Calculated properties

With optB88-vdW, we obtain for ordered TaAs1.5P0.5 (P1) (remark: doubtful: it includes the strain energy of another functional's geometry) an enthalpy of mixing ΔH_mix from the C2/m end members TaP2 and TaAs2 of 8.864 meV/atom.